Computed values

Q: What does HSE06 with 10% exact exchange give for half-Heusler ScAuSn (F-43m) (share: 10)?
A: The energy gap E_g from HSE06 with a mixing parameter of 10% is 0.21 eV.